Computed values

1. Mg₃Pd₄Al₂ (101̄1) (space group #164), 10.3 Å thick: HSE03 (remark: doubtful: it includes the strain energy of another functional's geometry) surface energy γ 1.5 J m⁻²
2. TiTcPtAl (space group #216), neutral vacant platinum site (Va_{Pt}), 32-site supercell, all Δμ = 0 relative to the elemental phases: r2SCAN formation enthalpy 4.7 eV
3. Mn2FePtNi6Pd2 (space group P1): PBEsol formation energy -0.1 eV atom⁻¹
4. Sn₂InSbTe₅ (space group #4), two-dimensional (2D) nanosheet, 2-layer: r2SCAN+rVV10 (remark: doubtful: differences from other cells or methods may come from unequal k-meshes, smearings or other settings) conduction-band effective mass 0.39 m_e